DFT results

DFT (PBEsol) run on TiTaNbN3 (Imm2), +1.2% [010]/[100] shear strain finished: calculated electronic band gap = 0.00 eV
DFT (PBEsol) run on DyNbS4 (I-4m2), under 2 GPa finished: calculated electronic band gap = 0.00 eV
GLLB-SC run on ordered W0.5Mo0.5O3 (Pm), +0.75% [100]/[010] shear strain finished: calculated minimum direct band gap = 3.699 eV
DFT (PBE) run on Co2HfSi2 (I4/mmm), at 12 GPa finished: average DOS within approximately ±0.2 eV of the Fermi level = 0.464 states/eV per atom
r2SCAN+D3(BJ) run on ordered WS1.5Se0.5 (P2/m) finished: energy relative to the Pmm2 ordering = -1.547 meV/atom
DFT (PBE) run on ordered Hf0.4Ti0.6N (R-3m) finished: average DOS within approximately ±0.2 eV of the Fermi level = 0.414 states/eV per atom
DFT (PBEsol) run on ordered Sn0.25Si0.75 (P3m1) finished: ρ = 3.628 g/cc, mean NN distance = 2.415 Å, lattice constant a = 4.011 Å, length of lattice vector c = 6.665 Å, ⟨d⟩ from the Sn site to its 4 NNs = 2.541 Å
DFT (PBEsol) run on ZrTa3Si4 (Pm) finished: average DOS within approximately ±0.2 eV of the Fermi level = 0.491 states/eV per atom
DFT (PBE) run on HfNiGe2 (Pmc21), (001) plane strained biaxially by +1.5% finished: V/N = 16.8 Å³ per atom
r2SCAN meta-GGA run on PdNiSi2 (Pmn21), +1% [001] uniaxial strain (remark: doubtful: the average over energy may be far from the value at the Fermi level itself, and can even change the other way) finished: average DOS within approximately ±0.2 eV of the Fermi level = 0.281 states/eV per atom
vdW-DF-C09 run on α-Mg3Bi2 finished: V/N = 28.2 Å³ per atom
DFT (PBE) run on MnCoAl2 (P4/mmm) finished: calculated electronic band gap = 0.00 eV
rev-vdW-DF2 run on PbTi4C3Ge2 (R3m), under 6 GPa finished: average DOS within approximately ±0.2 eV of the Fermi level = 0.419 states/eV per atom
DFT (PBE) run on AsFe2SbO6 (R3m) (remark: not the ground state; doubtful: the gap is so narrow that the bands may be crossed or inverted) finished: calculated electronic band gap = 0.05 eV
r2SCAN meta-GGA run on TaVWN3 (Amm2) finished: lattice constant a = 2.808 Å, unit-cell parameter b = 2.862 Å, length of lattice vector c = 14.80 Å, ρ = 12.78 g/cc, mean NN distance = 2.151 Å, smallest first-neighbour distance of tantalum = 2.158 Å
DFT-LDA run on InSbSeTe2, sheet, +1% biaxial strain in its plane (remark: doubtful) finished: electron affinity (EA) = 5.14 eV
HSE06 hybrid DFT run on ordered Cs0.5Li0.5Te (P63/mmc), under 1.5 GPa finished: calculated minimum direct band gap = 0.380 eV
r2SCAN meta-GGA run on NaLiSb2Se4 (Pmm2), +2% uniaxial strain along [001] (remark: doubtful) finished: electron band mass = 0.06 m_e
PBE+D3(BJ) run on HfTe2 (P-3m1) finished: average DOS within approximately ±0.2 eV of the Fermi level = 0.296 states/eV per atom, mean magnitude of the group velocity on the Fermi surface = 5.088 10⁵ m/s
r2SCAN+D3(BJ) run on In2GaP2Bi (P3m1) finished: average DOS within approximately ±0.2 eV of the Fermi level = 0.023 states/eV per atom
PBE+U run on Rb3CrGe2O7 (P63/mmc) finished: total magnetic moment per atom = 0.23 μB/atom
MS2 run on IrAl2 (Fm-3m) finished: ΔEf = -0.64 eV/atom
DFT (PBE) run on ScGaAl2N4 (P-42m), (001) plane strained biaxially by +0.8% finished: V/N = 12.1 Å³ per atom
DFT (PBEsol) run on CsNiCl3 (P63/mmc) finished: total magnetic moment per atom = 0.40 μB/atom